Simulation summary

Task: estimate the rev-vdW-DF2//r2SCAN+rVV10 result for a neutral C atom on N's site in H-passivated GaN(0001) (2×2) surface with N adatoms (1.05 nm² supercell) (remark: r2SCAN+rVV10 missed its lab check; includes a rearrangement of the surface; the polar slab has an unscreened field).
Answer: segregation energy from the sixth atomic layer to an adatom's place (negative if favourable) -0.61 eV

Task: estimate the HSE06-D3(BJ)//r2SCAN+rVV10 result for a neutral P atom on Si's site in 2×2 adatom structure of clean Si(111) (1.54 nm² supercell) (remark: r2SCAN+rVV10 missed its lab check).
Answer: segregation energy from the sixth atomic layer to an adatom's place (negative if favourable) -0.17 eV, segregation energy from the sixth atomic layer to the top atomic layer (a site that bears an adatom) (negative if favourable) -0.32 eV, segregation energy from the sixth atomic layer to the top atomic layer (a threefold site) (negative if favourable) -1.15 eV, segregation energy from the 6th to the 2nd atomic layer, negative if favorable -0.47 eV and segregation energy from the 6th to the 3rd atomic layer, negative if favorable -0.38 eV

Q: What does rev-vdW-DF2//r2SCAN+rVV10 give for a neutral C atom on Si's site in 2×2 adatom structure of clean Si(111) (1.54 nm² supercell) (remark: r2SCAN+rVV10 missed its lab check)?
A: The segregation energy from the sixth atomic layer to an adatom's place (negative if favourable) is 1.46 eV, the segregation energy from the sixth atomic layer to the top atomic layer (a site that bears an adatom) (negative if favourable) is 0.82 eV, the segregation energy from the sixth atomic layer to the top atomic layer (a threefold site) (negative if favourable) is -0.45 eV, the segregation energy from the 6th to the 2nd atomic layer, negative if favorable is -0.21 eV and the segregation energy from the 6th to the 3rd atomic layer, negative if favorable is -0.22 eV.

Q: What does RPBE//r2SCAN+rVV10 give for a neutral Ga atom on Al's site in clean AlN(000-1)-2×2 with Al adatoms (1.00 nm² cell) (remark: r2SCAN+rVV10 missed its lab check)?
A: The segregation energy from the sixth atomic layer to an adatom's place (negative if favourable) is -0.54 eV, the segregation energy from the 6th to the 2nd atomic layer, negative if favorable is -0.14 eV and the segregation energy from the sixth to the fourth atomic layer, negative if favourable is -0.01 eV.

Q: What does HSE06-D3(BJ)//r2SCAN+rVV10 give for a neutral Zn atom on Ga's site in 2×2 Ga adatom structure of clean GaN(0001̄) (1.05 nm² supercell) (remark: r2SCAN+rVV10 missed its lab check; may include the trapping of the dopant's carrier; the polar slab has an unscreened field)?
A: The segregation energy from the sixth atomic layer to an adatom's place (negative if favourable) is -2.46 eV, the segregation energy from the 6th to the 2nd atomic layer, negative if favorable is -1.49 eV and the segregation energy from the sixth to the fourth atomic layer, negative if favourable is -0.55 eV.

Q: What does RPBE//r2SCAN+rVV10 give for a neutral Ga atom on Si's site in 2×2 adatom structure of clean Si(111) (1.54 nm² supercell) (remark: r2SCAN+rVV10 missed its lab check; the reference has a trapped carrier, so it depends on that one's depth)?
A: The segregation energy from the sixth atomic layer to an adatom's place (negative if favourable) is -1.13 eV, the segregation energy from the sixth atomic layer to the top atomic layer (a site that bears an adatom) (negative if favourable) is -0.67 eV, the segregation energy from the sixth atomic layer to the top atomic layer (a threefold site) (negative if favourable) is -0.68 eV, the segregation energy from the 6th to the 2nd atomic layer, negative if favorable is -0.38 eV and the segregation energy from the 6th to the 3rd atomic layer, negative if favorable is -0.29 eV.

Q: What does RPBE//r2SCAN+rVV10 give for a neutral In atom on Al's site in 2×2 Al adatom structure of clean AlN(0001̄) (1.00 nm² supercell) (remark: r2SCAN+rVV10 missed its lab check)?
A: The segregation energy from the sixth atomic layer to an adatom's place (negative if favourable) is -1.80 eV, the segregation energy from the 6th to the 2nd atomic layer, negative if favorable is -1.22 eV and the segregation energy from the sixth to the fourth atomic layer, negative if favourable is -0.05 eV.

Q: What does HSE06-D3(BJ)//r2SCAN+rVV10 give for a neutral As atom on Si's site in 2×2 adatom structure of clean Si(111) (1.54 nm² supercell) (remark: r2SCAN+rVV10 missed its lab check)?
A: The segregation energy from the sixth atomic layer to an adatom's place (negative if favourable) is -0.68 eV, the segregation energy from the sixth atomic layer to the top atomic layer (a site that bears an adatom) (negative if favourable) is -0.57 eV, the segregation energy from the sixth atomic layer to the top atomic layer (a threefold site) (negative if favourable) is -1.33 eV, the segregation energy from the 6th to the 2nd atomic layer, negative if favorable is -0.27 eV and the segregation energy from the 6th to the 3rd atomic layer, negative if favorable is -0.25 eV.